Computed values

crystal; symmetry; case; functional; remark; result
Al2B2NAs3; Amm2; on the lattice of Ga2B2NAs3; r²SCAN; -; density of states within about 0.2 eV of the Fermi energy 0.121 states/eV per atom
CeOF; P4/nmm; -; vdW-DF2; -; "density of states within about 0.2 eV of the Fermi energy 1.530 states/eV per atom; spin polarisation near the Fermi level 97.53 %; max. atomic spin moment ms 0.956 Bohr magnetons"
BaYFe2O5; P4/mmm; -; HSE12s; not the ground state; "density of states within about 0.2 eV of the Fermi energy 0.057 states/eV per atom; spin polarisation near the Fermi level -100 %; max. atomic spin moment ms 4.033 Bohr magnetons"
TiTaMo4; Cmmm; -; rMS-RPBEl; -; density of states within about 0.2 eV of the Fermi energy 0.572 states/eV per atom
L12 Pt3Ge; Pm-3m; -; MS2; -; "density of states within about 0.2 eV of the Fermi energy 0.377 states/eV per atom; mean Fermi velocity ⟨vF⟩ 3.426 10⁵ m/s"
CaRhSe3; Cmcm; +2% biaxial strain in the (001) plane; r²SCAN; -; "density of states within about 0.2 eV of the Fermi energy 0.591 states/eV per atom; E_strain 5.482 meV per atom; average in-plane stress (tensile positive) 2.003 GPa"
NbMoAl6; P4/mmm; -; optB88-vdW; -; density of states within about 0.2 eV of the Fermi energy 0.506 states/eV per atom
MnPt4Cd3; Pmmm; on the lattice of MnPt4Zn3; BEEF-vdW; -; "density of states within about 0.2 eV of the Fermi energy 0.244 states/eV per atom; spin polarisation near the Fermi level -14.92 %; max. atomic spin moment ms 3.790 Bohr magnetons"
FrCrTe2; R-3m; on the lattice of FrCrSe2; GGA-PBEsol; -; "density of states within about 0.2 eV of the Fermi energy 0.149 states/eV per atom; spin polarisation near the Fermi level 30.63 %; GH 30.04 GPa; E_VRH 80.40 GPa; C11 117.7 GPa; C12 49.30 GPa"
Sc5PSe4; I4/m; at 8 GPa; HSE06; -; density of states within about 0.2 eV of the Fermi energy 0.324 states/eV per atom
HfTiMoPd; P4mm; +2.4% biaxial strain in the (001) plane; GAM; -; "density of states within about 0.2 eV of the Fermi energy 0.787 states/eV per atom; mean Fermi velocity ⟨vF⟩ 3.516 10⁵ m/s; E_strain 16.03 meV per atom; average in-plane stress (tensile positive) 6.415 GPa"
AgTi7; Fm-3m; -; GGA-PBEsol; doubtful: the average over energy may be far from the value at the Fermi level itself, and can even change the other way; density of states within about 0.2 eV of the Fermi energy 1.857 states/eV per atom
Pt3AgGa2; P4/mmm; -; MS2; -; density of states within about 0.2 eV of the Fermi energy 0.341 states/eV per atom
PbSiC3; R3m; -; r2SCAN+rVV10; -; density of states within about 0.2 eV of the Fermi energy 0.253 states/eV per atom
AuSn4InSb4; P2; at 3 GPa; GGA-PBEsol; -; density of states within about 0.2 eV of the Fermi energy 0.482 states/eV per atom
Co4PdNi; P-6m2; -; HSEsol; -; "density of states within about 0.2 eV of the Fermi energy 0.288 states/eV per atom; spin polarisation near the Fermi level -19.88 %; max. atomic spin moment ms 2.206 Bohr magnetons"